DFT results

- BaPt2SbAs [#11]: r2SCAN meta-GGA Pt–As nearest-neighbor distance 2.55 Å, Pt–Sb nearest-neighbor distance 2.69 Å, Ba–Pt nearest-neighbor distance 3.34 Å
- BaNiZn2Ga [P4/mmm]: r2SCAN meta-GGA Re ε_r at 633 nm wavelength 12, imaginary part of the dielectric function at 633 nm 26
- Ni2RhPtSi2 [#99]: r2SCAN meta-GGA Ni-3d N(E_F) per eV per Ni atom 0.48, Rh-4d N(E_F) per eV per Rh atom 0.42, Pt-5d N(E_F) per eV per Pt atom 0.13, Si-3p N(E_F) per eV per Si atom 0.20
- PrCu2Sn2 [#129]: r2SCAN meta-GGA formation energy -0.46 eV atom⁻¹
- LaZrZn2 [P4/mmm]: r2SCAN meta-GGA average partial charge on lanthanum by Bader partitioning 1.03 e, average partial charge on zirconium by Bader partitioning 1.14 e, average partial charge on zinc by Bader partitioning -1.08 e
- O3-type KCrO2: r2SCAN+U Weiss constant θ -9.3 K; vs observed: Curie-Weiss temperature = -160 K
- IrAgGa4 [Cmmm]: r2SCAN meta-GGA main component V_zz of the EFG tensor at Ag -7.67 ×10²¹ V/m², silver electric field gradient (EFG) asymmetry parameter 0.42, main component V_zz of the EFG tensor at Ga -9.47 ×10²¹ V/m², gallium electric field gradient (EFG) asymmetry parameter 0.69, Ga quadrupolar coupling magnitude 39.1 MHz, max. NQR freq. (Ga) 21.1 MHz
- C15H13F [Cc]: r2SCAN+rVV10 cell volume per atom 9.1 A^3/atom
- ScTiCoRh [#99]: r2SCAN meta-GGA total magnetic moment per atom 0.25 μ_B/atom
- C13H9ClO4 [P21]: r2SCAN+rVV10 average partial charge on carbon by Bader partitioning 0.32 e, average partial charge on hydrogen by Bader partitioning 0.08 e, average partial charge on oxygen by Bader partitioning -1.18 e, average partial charge on chlorine by Bader partitioning -0.18 e
- Ba2Pd4Zn3Ga [#115]: r2SCAN meta-GGA electron occupation of the 5p subshell per barium atom 6.0, occupied Ba 5p band center relative to the Fermi level -13.52 eV, electron occupation of the 4d subshell per palladium atom 9.6, occupied Pd 4d band center relative to the Fermi level -3.02 eV, electron occupation of the 3d subshell per zinc atom 10, occupied Zn 3d band center relative to the Fermi level -7.31 eV
- Ca2PdIn [#160]: r2SCAN+rVV10 Ca-3d N(E_F) per eV per Ca atom 0.48, Pd-4d N(E_F) per eV per Pd atom 0.29, In-5s N(E_F) per eV per In atom 0.029, In-5p N(E_F) per eV per In atom 1.26
- Rb4Y3InO8 [R-3m]: r2SCAN shifted to the HSE06 gap refractive index perpendicular to the c axis at 589 nm 1.90, real part of the refractive index for E ∥ c at 589 nm 1.83
- C7H7ClN2O3 [#15]: r2SCAN+rVV10 H–Cl nearest-neighbor distance 1.92 Å
- Ta3Nb2W4 [C2/m]: r2SCAN meta-GGA average volume of tantalum atoms by Bader partitioning 15.8 Å^3, average volume of niobium atoms by Bader partitioning 15.7 Å^3, average volume of tungsten atoms by Bader partitioning 18.4 Å^3
- Y3AgIn5 [P-62m]: r2SCAN meta-GGA plasma frequency ω_p 3.20 eV, rms Fermi velocity ⟨v_F²⟩^(1/2) 4.63 ×10⁵ m/s, interconnect figure of merit ρλ 23.0 ×10⁻¹⁶ Ω m², minimum plasma frequency 2.84 eV, maximum plasma frequency 3.37 eV, resistivity–mean free path product along the best axis 21.8 ×10⁻¹⁶ Ω m²
- Rb3K3HgBr8 [#166]: HSE06 hybrid DFT calculated band gap 3.41 eV
- Pd6PtIn [#12]: r2SCAN meta-GGA elastic modulus c46 3.8 GPa
- Sc5Pd4Zn [#123]: r2SCAN meta-GGA average partial charge on scandium by Bader partitioning 1.57 e, average partial charge on palladium by Bader partitioning -1.64 e, average partial charge on zinc by Bader partitioning -1.31 e
- PdSn4 [#125]: r2SCAN meta-GGA L* (CIELAB colour) 89, redness (a*) -1, b* 3, C*_ab 3
- GdY3S6 [#11]: r2SCAN meta-GGA magnetic moment on the gadolinium atom 6.99 Bohr magnetons
- Cs2KNpCl6 [#166]: r2SCAN+rVV10 saturation magnetization 0.13 T
- Mg2Ir2Ge3 [#12]: r2SCAN meta-GGA Re ε_r at 633 nm wavelength 1.5, imaginary part of the dielectric function at 633 nm 14
- HfTi2Ir2In3 [#38]: r2SCAN meta-GGA L* (CIELAB colour) 79, redness (a*) 2, b* 2, C*_ab 3
- BaLaAl2Ge [Cmcm]: r2SCAN meta-GGA electron occupation of the 5p subshell per barium atom 5.9, occupied Ba 5p band center relative to the Fermi level -14.04 eV, electron occupation of the 5d subshell per lanthanum atom 2.2, occupied La 5d band center relative to the Fermi level -1.52 eV, electron occupation of the 4f subshell per lanthanum atom 0.1, occupied La 4f band center relative to the Fermi level -1.36 eV
- KTbCr2O8 [#19]: r2SCAN meta-GGA average volume of potassium atoms by Bader partitioning 20.7 Å^3, average volume of terbium atoms by Bader partitioning 13.4 Å^3, average volume of chromium atoms by Bader partitioning 7.1 Å^3, average volume of oxygen atoms by Bader partitioning 16.0 Å^3
- LiCdGaF6 [#163]: HSE06 hybrid DFT calculated band gap 6.85 eV
- Mg2SbN [#166]: r2SCAN meta-GGA plasma frequency ω_p 6.43 eV, rms Fermi velocity ⟨v_F²⟩^(1/2) 16.6 ×10⁵ m/s, interconnect figure of merit ρλ 19.8 ×10⁻¹⁶ Ω m², minimum plasma frequency 0.35 eV, maximum plasma frequency 7.88 eV, resistivity–mean free path product along the best axis 13.2 ×10⁻¹⁶ Ω m²
- Hf2InB [#194]: r2SCAN meta-GGA unscreened intraband plasma energy 4.47 eV, lowest bare plasma energy over all polarisations 2.34 eV, lowest plasmon frequency 15.92 eV, α_s (opaque sample) 47 %, daylight transmission at 10 nm thickness 35 %, width of the hyperbolic frequency range 0.00 eV
- WCo2Rh [#63]: r2SCAN meta-GGA plasma frequency ω_p 2.94 eV, rms Fermi velocity ⟨v_F²⟩^(1/2) 2.89 ×10⁵ m/s, interconnect figure of merit ρλ 18.3 ×10⁻¹⁶ Ω m², minimum plasma frequency 2.79 eV, maximum plasma frequency 3.08 eV, resistivity–mean free path product along the best axis 16.9 ×10⁻¹⁶ Ω m²
- K3Mg2CdH9 [#164]: HSE06 hybrid DFT calculated band gap 2.08 eV
- Na2Si3P3 [#12]: r2SCAN meta-GGA cell volume per atom 21.4 A^3/atom